Crystal	Space group	Functional	Polycrystalline longitudinal sound velocity [km/s]	Polycrystalline shear wave velocity [km/s]	Elastic Debye temperature θD [K]
ordered In0.5Ga0.25Al0.25Sb0.375As0.625	Cm	PET-OMAD-S (machine-learned potential)	4.080	2.226	244.4